Simulation summary

r²SCAN predicts that orthorhombic Mg3Pd (Pmmn) has a reflectivity at 450 nm of 63 %, a reflectivity at 550 nm of 70 %, a reflectivity at 633 nm of 68 % and a reflectivity at 650 nm of 68 %.
r2SCAN+rVV10 predicts that monoclinic CaLa5P6 (C2/m) has a reflectivity at 450 nm of 27 %, a reflectivity at 550 nm of 27 %, a reflectivity at 633 nm of 28 % and a reflectivity at 650 nm of 28 %.
r²SCAN gives hexagonal Sr2PdAuAs2 (P-6m2) a reflectivity at 450 nm of 41 %, a reflectivity at 550 nm of 40 %, a reflectivity at 633 nm of 30 % and a reflectivity at 650 nm of 28 %.
r²SCAN gives orthorhombic LaGaAl2 (Amm2) a reflectivity at 450 nm of 60 %, a reflectivity at 550 nm of 62 %, a reflectivity at 633 nm of 65 % and a reflectivity at 650 nm of 65 %.
r²SCAN predicts that monoclinic CaAg2In2 (C2/m) has a reflectivity at 450 nm of 58 %, a reflectivity at 550 nm of 62 %, a reflectivity at 633 nm of 63 % and a reflectivity at 650 nm of 63 %.
r²SCAN predicts that NiIrSn2 (Pnnm) has a reflectivity at 450 nm of 44 %, a reflectivity at 550 nm of 52 %, a reflectivity at 633 nm of 56 % and a reflectivity at 650 nm of 57 %.
r²SCAN gives Pt2RhSn (P4/mmm) a reflectivity at 450 nm of 59 %, a reflectivity at 550 nm of 62 %, a reflectivity at 633 nm of 64 % and a reflectivity at 650 nm of 65 %.
r²SCAN predicts that tetragonal SrAuAl (P4/nmm) has a reflectivity at 450 nm of 64 %, a reflectivity at 550 nm of 59 %, a reflectivity at 633 nm of 57 % and a reflectivity at 650 nm of 58 %.
r²SCAN predicts that trigonal CaScPt2Ga2 (P-3m1) has a reflectivity at 450 nm of 46 %, a reflectivity at 550 nm of 52 %, a reflectivity at 633 nm of 61 % and a reflectivity at 650 nm of 60 %.
r²SCAN predicts that hexagonal PtAg15 (P-6m2) has a reflectivity at 450 nm of 70 %, a reflectivity at 550 nm of 77 %, a reflectivity at 633 nm of 82 % and a reflectivity at 650 nm of 83 %.
r²SCAN gives tetragonal ZrIr4Zn2Ge (P4/mmm) a reflectivity at 450 nm of 53 %, a reflectivity at 550 nm of 47 %, a reflectivity at 633 nm of 50 % and a reflectivity at 650 nm of 51 %.
r²SCAN predicts that Sc3Pt4Sn4 (Immm) has a reflectivity at 450 nm of 49 %, a reflectivity at 550 nm of 48 %, a reflectivity at 633 nm of 50 % and a reflectivity at 650 nm of 51 %.
r²SCAN predicts that hexagonal Pd3Al2 (P63/mmc) has a reflectivity at 450 nm of 59 %, a reflectivity at 550 nm of 62 %, a reflectivity at 633 nm of 62 % and a reflectivity at 650 nm of 62 %.
r²SCAN predicts that rhombohedral Mg4PtSi2 (R-3m) has a reflectivity at 450 nm of 45 %, a reflectivity at 550 nm of 41 %, a reflectivity at 633 nm of 36 % and a reflectivity at 650 nm of 36 %.
r²SCAN gives TiNbMn4 (R3m) a reflectivity at 450 nm of 54 %, a reflectivity at 550 nm of 60 %, a reflectivity at 633 nm of 59 % and a reflectivity at 650 nm of 59 %.
r²SCAN predicts that monoclinic Y6GeSe2S3 (C2/m) has a reflectivity at 450 nm of 24 %, a reflectivity at 550 nm of 23 %, a reflectivity at 633 nm of 18 % and a reflectivity at 650 nm of 19 %.
r²SCAN predicts that tetragonal Ca2RuPdN (P4/mmm) has a reflectivity at 450 nm of 45 %, a reflectivity at 550 nm of 60 %, a reflectivity at 633 nm of 69 % and a reflectivity at 650 nm of 70 %.
r²SCAN predicts that orthorhombic ZrTaNb (Imma) has a reflectivity at 450 nm of 65 %, a reflectivity at 550 nm of 61 %, a reflectivity at 633 nm of 57 % and a reflectivity at 650 nm of 56 %.
r²SCAN predicts that tetragonal LaPdCuSb2 (P4/nmm) has a reflectivity at 450 nm of 52 %, a reflectivity at 550 nm of 51 %, a reflectivity at 633 nm of 54 % and a reflectivity at 650 nm of 54 %.
r²SCAN gives tetragonal LaRuGe (P4/nmm) a reflectivity at 450 nm of 43 %, a reflectivity at 550 nm of 48 %, a reflectivity at 633 nm of 49 % and a reflectivity at 650 nm of 49 %.
r²SCAN gives tetragonal Sr2Au3Sn4Ge (P-4m2) a reflectivity at 450 nm of 53 %, a reflectivity at 550 nm of 54 %, a reflectivity at 633 nm of 55 % and a reflectivity at 650 nm of 55 %.
r²SCAN gives cubic ZrTa3C4 (Pm-3m) a reflectivity at 450 nm of 26 %, a reflectivity at 550 nm of 37 %, a reflectivity at 633 nm of 58 % and a reflectivity at 650 nm of 62 %.
r²SCAN gives hexagonal AuNbS2 (P63/mmc) a reflectivity at 450 nm of 33 %, a reflectivity at 550 nm of 39 %, a reflectivity at 633 nm of 42 % and a reflectivity at 650 nm of 43 %.
r²SCAN predicts that orthorhombic MgGa (Cmcm) has a reflectivity at 450 nm of 68 %, a reflectivity at 550 nm of 62 %, a reflectivity at 633 nm of 52 % and a reflectivity at 650 nm of 51 %.
r²SCAN predicts that Sc5Si2Bi2 (Cmce) has a reflectivity at 450 nm of 41 %, a reflectivity at 550 nm of 43 %, a reflectivity at 633 nm of 46 % and a reflectivity at 650 nm of 47 %.
r²SCAN predicts that tetragonal BaRhIrGe2 (I-4m2) has a reflectivity at 450 nm of 42 %, a reflectivity at 550 nm of 42 %, a reflectivity at 633 nm of 50 % and a reflectivity at 650 nm of 52 %.
r²SCAN predicts that hexagonal Zr2Ti2GaC3 (P63/mmc) has a reflectivity at 450 nm of 44 %, a reflectivity at 550 nm of 47 %, a reflectivity at 633 nm of 50 % and a reflectivity at 650 nm of 51 %.
r²SCAN predicts that tetragonal Sc2AsP (P4/mmm) has a reflectivity at 450 nm of 40 %, a reflectivity at 550 nm of 41 %, a reflectivity at 633 nm of 42 % and a reflectivity at 650 nm of 43 %.
r²SCAN predicts that BaMg4Ge2Si (P4/mmm) has a reflectivity at 450 nm of 55 %, a reflectivity at 550 nm of 52 %, a reflectivity at 633 nm of 48 % and a reflectivity at 650 nm of 48 %.
r²SCAN gives orthorhombic LaMgIr (Pnma) a reflectivity at 450 nm of 52 %, a reflectivity at 550 nm of 53 %, a reflectivity at 633 nm of 51 % and a reflectivity at 650 nm of 51 %.
r²SCAN gives tetragonal Zr2Ge (I4/mmm) a reflectivity at 450 nm of 48 %, a reflectivity at 550 nm of 52 %, a reflectivity at 633 nm of 56 % and a reflectivity at 650 nm of 56 %.
r²SCAN predicts that tetragonal LaIrGe (I41md) has a reflectivity at 450 nm of 48 %, a reflectivity at 550 nm of 52 %, a reflectivity at 633 nm of 53 % and a reflectivity at 650 nm of 51 %.